Crystal & Symmetry & Method & Cell volume per atom [Å^3/atom] \\
\hline
Fr4ZnAs2 & R-3m & PET-MAD-S 1.6 (machine-learned potential) & 46.0 \\
Ca4S3Se & Pm-3m & SCAN+rVV10 & 23.8 \\